{"compound": "Zr-doped wurtzite Zn0.67Mg0.33O with Zr on 2.08% of cation sites and charge-compensating vacancies on 2.08% of cation sites", "system": "0 GPa, Zn30Mg16ZrO48 quasirandom supercell, single configuration, one polar domain", "method": "r²SCAN+rVV10", "e33 (clamped-ion) [C/m²]": -0.41, "internal-strain part of the piezoelectric stress constant e33 [C/m²]": 2.36, "C33 (clamped-ion) [GPa]": 281}
{"compound": "GaInO4Zn", "space_group": "P2/m, no. 10", "system": "pair made of a zinc vacancy and an oxygen vacancy, Ga and Zn ordered in rows, charge 0, on the O site with 2 Ga at 1.88 to 2.15 Å and 2 Zn at 1.97 Å, atom: O with 2 Ga at 1.88 to 1.95 Å and 2 Zn at 2.12 to 2.15 Å, 2.3 Å from the defect", "method": "r²SCAN ΔSCF", "remark": "such values missed their lab check", "O 1s core-level shift relative to the same site in the perfect crystal [eV]": 0.89, "ΔE_B(O 1s) relative to the perfect-crystal O site average [eV]": 0.96, "initial-state contribution to the O 1s core-level shift relative to the same site in the perfect crystal [eV]": 1.01, "core-hole screening component of the oxygen 1s XPS chemical shift vs. the same crystallographic site in the defect-free crystal [eV]": -0.12}